Simulation summary

We ran DFT (r2SCAN) on Ag₂RaS₄Sn [I222] and found that its formation energy is -0.91 eV per atom.

We ran HSE06 with spin-orbit coupling where it matters, at 300 K on Mg₇O₁₀Zn₃ [Pmmn] (carriers: electrons) and found that its density-of-states mass of the electrons in HSE06 is 0.56 mₑ.

When Ga5Al3GeO14 [C2/m] is calculated with DD-r²SCANH with spin-orbit coupling, the theoretical band gap is 6.34 eV.

We ran r²SCAN+rVV10 on HfN₆Re₂ [I4₁/amd] and found that its density is 4.38 g/cm³, its energy above competing phases is 359 meV/atom and its cohesive energy is 5.88 eV/atom.

We ran DFT (r2SCAN) on the (21-31) surface of Ta4Rh3 [P6/mmm] and found that its work function is 4.28 eV.

When La₃O₇V [Pnma] is calculated with DFT (r2SCAN), the density is 6.02 g/cm³, the energy above competing phases is 47 meV/atom and the cohesive energy is 6.72 eV/atom.

When O₃PtSr [Pnma] is calculated with the study of doping limits (r²SCAN, against HSE06's band edges), the p-type doping limit above the valence-band top is -1.33 eV and the n-type doping limit below the conduction-band bottom is 0.04 eV.

When BiSbO2S [P21/m] is calculated with r²SCAN+D4, the net magnetic moment is 0.00 μB per atom.